We ran MS-PBEl on Rh3Cu2In in P4/mmm, no. 123 (lattice parameters set to Rh3Zn2In values) and found that its magnetic moment is 0.25 μ_B/atom.

We ran hybrid DFT (HSE06) on Cr3Al in Fm-3m, no. 225 (lattice parameters set to Co3Al values) (remark: doubtful) and found that its magnetic moment is 0.75 μ_B/atom.

We ran r2SCAN+SOC on B2 TiCo (biaxially strained by +1% in the (110) plane) and found that its magnetic moment is 0.43 μ_B/atom.

We ran hybrid DFT (HSE06) on Sc3CoIn2 in P4/mmm, no. 123 (biaxially strained by +1.2% in the (110) plane) and found that its magnetic moment is 0.12 μ_B/atom.

When ZnCrF6 in R-3 is calculated with B1WC, the magnetic moment is 0.25 μ_B/atom.

We ran DFT (r2SCAN) on GdZnAsO in R-3m, no. 166 and found that its magnetic moment is 1.75 μ_B/atom.

We ran HISS on Co2FeAl in Fm-3m, no. 225 (biaxially strained by -3% in the (001) plane) and found that its magnetic moment is 1.32 μ_B/atom. Experiment gives unstrained Co2FeAl (Heusler, Fm-3m) a saturation moment per atom of 1.3 μB (polycrystal, 4.2 K, SQUID magnetometry).

When MnPt8 in I4/mmm, no. 139 is calculated with HISS, the magnetic moment is 0.88 μ_B/atom.

When FeCo2PdN in P4/mmm, no. 123 (sheared by +3.38% between the [110] and [001] axes) is calculated with SCAN, the magnetic moment is 1.33 μ_B/atom.

When In2Sc5TiAg4 in I4/mmm, no. 139 is calculated with DFT (r2SCAN), the magnetic moment is 0.19 μ_B/atom.

When Co5Ir in C2/m, no. 12 is calculated with hybrid DFT (HSE06), the magnetic moment is 1.88 μ_B/atom.

We ran TM on Zr2VAl3 in R-3m, no. 166 (uniaxially strained by +2.4% along [0001], zero transverse strain) and found that its magnetic moment is 0.14 μ_B/atom.

We ran DFT-PBEsol on CrCo8 in I4/mmm, no. 139 (remark: doubtful) and found that its magnetic moment is 0.96 μ_B/atom.

When BaRhCoP2 in I-4m2, no. 119 (lattice parameters set to BaRhCoAs2 values) is calculated with r2SCAN+rVV10, the magnetic moment is 0.20 μ_B/atom.

We ran MS-B86bl on Mn2PtGe in P4/mmm, no. 123 and found that its magnetic moment is 1.40 μ_B/atom.

We ran r2SCAN+rVV10 on FrFeF6 in R-3m, no. 166 and found that its magnetic moment is 0.38 μ_B/atom.

We ran DFT (LDA) on Mn2GaGe in Fm-3m, no. 225 and found that its magnetic moment is 0.84 μ_B/atom.

We ran DFT-PBEsol on Dy2CuAu in Fm-3m, no. 225 (sheared by +1.5% between the [110] and [001] axes) and found that its magnetic moment is 2.36 μ_B/atom.

We ran DFT (r2SCAN) on HfCo2Ag in P4/mmm, no. 123 and found that its magnetic moment is 0.22 μ_B/atom.

When BaVZnF6 in P312, no. 149 is calculated with TASK, the magnetic moment is 0.33 μ_B/atom.

We ran hybrid DFT (HSE06) on Cu3V2O8 in P-1 and found that its magnetic moment is 0.23 μ_B/atom.

When NiCo2Pd in P4mm, no. 99 is calculated with HLE17, the magnetic moment is 1.08 μ_B/atom.

When FeSe (iron monoselenide) in P6_3/mmc, no. 194 is calculated with AM05+SOC, the magnetic moment is 0.85 μ_B/atom.

We ran DFT (r2SCAN) on anti-ThCr2Si2-type Gd2BiO2 and found that its magnetic moment is 2.80 μ_B/atom.